1. F_O defect in a-In-Ga-Zn-O with a cation ratio of In:Ga:Zn = 2:1:1: DFT-HSE06 (remark: a learned potential made the glass; not checked against measurements) standard deviation over sites of the Fermi level, counted upwards from the conduction band minimum, at which the ion takes two electrons and parts into a neutral O vacancy and a distant ion (charge +1) 0.11 eV
2. F on O's site in amorphous Ga-Zn oxide (Ga:Zn = 1:1): DD-PBE0 (remark: a learned potential made the glass; not checked against measurements) standard deviation over sites of the Fermi level, counted upwards from the conduction band minimum, at which the ion takes two electrons and parts into a neutral O vacancy and a distant ion (charge +1) 0.28 eV
3. F_O defect in a-In-Ga-Zn-O with a cation ratio of In:Ga:Zn = 5:1:6: DD-PBE0 (remark: a learned potential made the glass; not checked against measurements; some of the neutral vacancies are shallow in r2SCAN, and may ionise in a larger cell) standard deviation over sites of the Fermi level, counted upwards from the conduction band minimum, at which the ion takes two electrons and parts into a neutral O vacancy and a distant ion (charge +1) 0.29 eV
4. F_O defect in a-In-Ga-Zn-O with a cation ratio of In:Ga:Zn = 1:4:1: DD-PBE0 (remark: a learned potential made the glass; not checked against measurements; some of the neutral vacancies are shallow in r2SCAN, and may ionise in a larger cell) standard deviation over sites of the Fermi level, counted upwards from the conduction band minimum, at which the ion takes two electrons and parts into a neutral O vacancy and a distant ion (charge +1) 0.29 eV